DFT results

Compound  Space group  Method  Volume per atom [Å3/atom]
trigonal Zr2Sn3S6Se4  P3m1  vdW-DF2  26.9
orthorhombic NbVN2  Pmm2  vdW-DF  10.2